Simulation summary

With DFT-r2SCAN, we obtain for the Y-Cu-In compound Y2Cu2In [No. 127] a line resistivity at 8 nm linewidth and 300 K (square cross-section, r2SCAN with any spin-orbit coupling correction) of 33.7 uOhm cm, an electron transport relaxation time τ_tr at room temperature (Drude model, r2SCAN, incl. any SOC correction) of 7.3 fs, a phonon contribution to the resistivity at 77 K from Ziman's formula with the r2SCAN functional and any spin-orbit coupling (SOC) correction of 8.22 uOhm cm, a ħω_p (r2SCAN, incl. any SOC correction) of 3.96 eV, a temperature coefficient of the phonon-limited resistivity at room temperature (r2SCAN, with any spin-orbit correction) of 0.349 % per K and a resistivity anisotropy ρ_max/ρ_min (r2SCAN, with any spin-orbit correction) of 1.89. With linear response in r²SCAN, we obtain for CHf3Sb [No. 63] a λ_ep of 0.38. With Boltzmann equation in r²SCAN, with I's mass set to 197, we obtain for cubic antiperovskite IK3O (temperature: 300, mass of: I, mass: 197.0) a relative coherence contribution to the lattice thermal conductivity at room temperature (BTE, r2SCAN, one element's mass changed) of 16.99 %, a four-phonon scattering fraction for heat-carrying modes at room temperature from the Boltzmann transport equation with r2SCAN and an altered atomic mass for one element of 21.8 %, a κ-weighted median phonon MFP at room temperature with mass substitution on one element (Boltzmann transport, r2SCAN meta-GGA) of 1.9 nm, an a-axis lattice thermal conductivity κ_lat at room temperature with mass substitution on one element (r2SCAN, phonon BTE) of 0.73 W m-1 K-1, a phonon thermal conductivity along the b axis at room temperature from r²SCAN Boltzmann transport calculations with the mass of one atomic species modified of 0.73 W m-1 K-1 and a κ_L along c at room temperature (r2SCAN BTE, mass of one atomic species changed) of 0.73 W m-1 K-1. Calculations on infinite-layer FeO2Sr with r²SCAN+U yield a mass per unit volume of 5.25 g/cm^3 and an energy relative to competing phases of 26 meV atom⁻¹. With the Bethe-Salpeter equation (on r²SCAN's bands, from G0W0's gap), we obtain for barium zinc fluoride (Ba2Zn3F10) [No. 12] a computed first bright exciton energy (based on the G0W0 gap) of 8.71 eV. Calculations on KGaH4 (potassium gallium hydride) [No. 62] with Boltzmann equation in r²SCAN yield a mean relative phonon linewidth at room temperature (r2SCAN) of 27.0 %. With r²SCAN+rVV10, we obtain for a (210)-oriented surface of ordered InSb0.25As0.75 [No. 215] a γ_surf of 0.8 J m⁻². Calculations on zinc blende beryllium polonide with DFT-HSE06 yield a computed direct gap E_g^dir of 2.53 eV. Calculations on Cr3Ta8O24 [Pmm2] with r²SCAN+U yield a mass per unit volume of 8.13 g/cm^3, an energy relative to competing phases of 51 meV atom⁻¹ and a density of states at the Fermi energy of 0.04 per eV per atom. Calculations on the (21-1) surface of Ag3Cd2 [C2/m] with DFT-r2SCAN yield a γ_surf of 0.8 J m⁻². Calculations on calcium indium oxide (CaIn5O8) [No. 216] (temperature: 300) with PET-OMAD, anharmonic (SCPH), on a structure that the potential relaxed and DFT didn't yield a lowest static mode wavenumber in the superlattice at room temperature from SCPH using a machine-learned force field of 55 1/cm, a static-limit frequency of the lowest-lying mode that doubles the unit cell, from SCPH at room temperature with a machine-learned force field of 55 1/cm, a degree of anharmonicity at room temperature with zero-point vibrations included (SCPH, ML potential) of 0.31, a vibrational contribution to the free energy at room temperature by SCPH with a machine-learned force field (MLFF) of 19.6 meV atom⁻¹, a SCPH stabilisation temperature with a machine-learned force field of 0.0 K and a degree of anharmonicity σ at room temperature from SCPH with a machine-learning interatomic potential, neglecting zero-point vibrations of 0.30. Calculations on CaMgNbO6Sm [No. 7] with DFT-r2SCAN (remark: 4f moments left out) yield a net magnetic moment μ of 0.0 μ_B/atom. Calculations on MoGe2 (molybdenum digermanide) [No. 180] with DFT-r2SCAN yield a mass per unit volume of 8.88 g/cm^3, an energy relative to competing phases of 93 meV atom⁻¹, an atomization energy per atom of 4.51 eV atom⁻¹ and a density of states at the Fermi energy of 0.07 per eV per atom. Experimentally, MoGe2 (β, MoSi2 type, I4/mmm) has a density of 8.91 g/cm³ (X-ray). Calculations on the Zr-Zn-Sn compound Zr5ZnSn3 [No. 193] with DFT-r2SCAN yield a mass per unit volume of 7.60 g/cm^3, an energy relative to competing phases of -49 meV atom⁻¹, an atomization energy per atom of 5.06 eV atom⁻¹ and a density of states at the Fermi energy of 0.67 per eV per atom. With linear response in r²SCAN, we obtain for the Zr-Ga compound ZrGa [No. 141] an electron-phonon coupling strength from r²SCAN with any correction for spin-orbit interaction of 0.26. With r²SCANh, of the electrons alone, at long wavelengths, we obtain for perovskite calcium titanate [No. 62] a birefringence magnitude of 0.010 and a RI of 2.286. Measurements on it find a size of the birefringence of 0.017 (perovskite, at 589 nm) and a refractive index of 2.33 (orthorhombic, at 589 nm). Calculations on B2O6SnTi [No. 148] with DFT-HSE06 yield a computed direct gap E_g^dir of 3.43 eV, a computed E_g (with SOC) of 3.34 eV, a mass per unit volume of 4.22 g/cm^3 and an energy relative to competing phases of 77 meV atom⁻¹. Calculations on zirconium tin fluoride (ZrSnF6) [No. 13] with r²SCAN+rVV10 yield a formation energy per atom of -3.5 eV atom⁻¹. Calculations on a (010)-oriented surface of AgAlSSe [No. 9] with r²SCAN+rVV10 yield an ionization potential (IP) of 6.1 eV. Calculations on titanium germanide (Ti3Ge) [No. 82] with G0W0 from r²SCAN yield a hot-electron lifetime at 2 eV (G0W0) of 3.9 fs, a mean free path for inelastic scattering of 2 eV electrons at the G0W0 level of 0.3 nm, a mean free path for inelastic scattering of 5 eV electrons at the G0W0 level of 0.2 nm, a G0W0 quasiparticle lifetime of holes 2 eV below the Fermi level of 3.2 fs and a G0W0 hole inelastic mean free path at 2 eV of 0.4 nm. With Eliashberg theory (on r²SCAN's linear response, with PBEsol's spin-orbit correction), we obtain for C14 WBe2 [P63/mmc] a linear specific heat coefficient γ_el (r2SCAN, incl. any SOC correction) of 4.21 mJ/(mol K²), a T_c (anisotropic Eliashberg, r2SCAN, any SOC correction included) of 2.2 K, an electron-phonon coupling strength from r²SCAN with any correction for spin-orbit interaction of 0.49, a T_c from the isotropic Eliashberg equations using r2SCAN with any SOC correction applied of 2.2 K, a r2SCAN Fermi-surface spread of the superconducting gap Δ_k, including any spin-orbit correction of 29 % and a clean-limit London penetration depth (r2SCAN, with any spin-orbit correction) of 87 nm. With DFT-r2SCAN, we obtain for LaIrAl4 [Pmma] a volume per atom of 19 Å^3/atom. Calculations on boron oxide-I with r²SCAN+U yield a net magnetic moment μ of 0.0 μ_B/atom. With DD-r²SCANH with spin-orbit coupling, we obtain for Ga4GeSb2Te [No. 121] a computed band gap E_g of 0.7 eV. Calculations on a (10-12)-oriented surface of Ti-Ta-Os compound Ti4TaOs [No. 156] with DFT-r2SCAN yield a γ_surf of 2.4 J m⁻². Calculations on ZrTa5C6 [C2/m] with DFT-r2SCAN yield a mass per unit volume of 12.99 g/cm^3, an energy relative to competing phases of 1 meV atom⁻¹, an atomization energy per atom of 8.32 eV atom⁻¹ and a density of states at the Fermi energy of 0.30 per eV per atom. Calculations on a (100)-oriented surface of yttrium molybdenum carbide (YMoC2) [No. 62] with DFT-PBEsol yield a vacuum work function of 4.1 eV. With DFT-r2SCAN, we obtain for tungsten nitride (W5N6) [No. 193] a Λ at κ_cum/κ_L = 0.5 (r2SCAN phonon BTE, 300 K) of 114.4 nm and a four-phonon scattering fraction for heat-carrying modes at room temperature from the Boltzmann transport equation with r2SCAN of 6.5 %. With DFT-PBEsol, we obtain for a (111)-oriented surface of La-Au-In compound LaAu3In4 [No. 123] a vacuum work function of 4.1 eV. With strained cells' levels (r²SCAN, without spin-orbit coupling), we obtain for lead tin sulfide (PbSnS2) [No. 26] a hole deformation potential of 3.2 eV. Calculations on titanium aluminum oxide (Ti3AlO) [No. 63] with isotropic Eliashberg theory in r²SCAN yield an isotropic Migdal–Eliashberg critical temperature of 0.4 K. Calculations on the Ag-Zn-Sn compound Ag6ZnSn [No. 25] with DFT-r2SCAN yield an electrical resistivity due to phonon scattering at room temperature in the direction of highest conductivity, calculated with r²SCAN of 8.11 uOhm cm, a ρ_max/ρ_min over crystal directions in r2SCAN of 1.48, a phonon-limited resistivity at 77 K from the Ziman formula (r2SCAN) of 2.14 uOhm cm, a temperature coefficient of resistivity (TCR) due to electron-phonon scattering at room temperature, calculated with r2SCAN of 0.342 % per K, a Drude relaxation time at room temperature (r2SCAN) of 9.4 fs and an intraband plasma energy at the r2SCAN level of 7.22 eV.